[DD-PBE0 on HSE06 geometries] α-aluminum oxide in No. 167, carbon-for-aluminum substitution complexed with a zirconium-for-aluminum substitution, charge +1, spin 1/2, about C3 symmetry, nucleus: Al with 6 O at 1.77 to 2.21 Å, 3.0 Å from the atom with the most spin, mean of 3 alike (remark: this charge is never the stable one; the isotropic part lacks core polarization): isotropic hyperfine parameter a for ²⁷Al = 5.86 MHz, axial part b of the aluminum-27 hyperfine interaction (A∥ = A_iso + 2b) = 1.10 MHz
[DD-PBE0 on HSE06 geometries] wurtzite aluminum nitride, germanium-for-aluminum substitution complexed with a silicon-for-aluminum substitution, charge +1, spin 1/2, about Cs symmetry, nucleus: Al with 4 N at 1.88 to 1.90 Å, 3.13 Å from the atom with the most spin, mean of 2 alike (remark: this charge is never the stable one; the isotropic part lacks core polarization): isotropic hyperfine parameter a for ²⁷Al = -9.85 MHz, axial part b of the aluminum-27 hyperfine interaction (A∥ = A_iso + 2b) = 0.36 MHz